Within r²SCAN, vacancy-mediated Ga diffusion in Ni3Si (space group Pm-3m) (on Ni's site, paired with a vacancy of Ni) is found to have a Bader charge on Ga at the saddle point of 0.35 e, a Ga magnetic moment at the saddle point of 0 μB, a V_rel (saddle point) of 2.8 Å^3, a minimum Ga-Ni distance at the transition state of 2.31 Å and a minimum Ga-Si distance at the transition state of 2.60 Å.

Within r2SCAN on r2SCAN+rVV10 geometries, a Ga atom (in C2H6Ga; bonded to 2 C, and to F and O of the surface) of reacted GaMe3 (split into C2H6Ga (on F and O) and CH3 (on Zn)) on wurtzite ZnO(10-10) fluorinated to 11.9 F/nm² (coverage 0.75 per nm²) (remark: the surface is metastable, as it has a lower form; other products may be lower) is found to have an initial-state Bader charge of Ga (no core hole) of 1.46 e, a final-state Bader charge of Ga, including the core-hole charge of 1.78 e and an adsorbate's uptake of Bader electrons in response to core ionisation (overstates the charge transfer) of 0.23.

Li on Ga's site next to Si on Ga's site in wurtzite GaN (space group P63mc) (charge -1) was studied in r²SCAN, where its mean QTAIM charge q(Ga) of 3 atoms 4.2 Å from the centre of the defect equals 1.61 e and its mean QTAIM charge q(Ga) of 2 atoms 4.5 Å from the centre of the defect equals 1.61 e.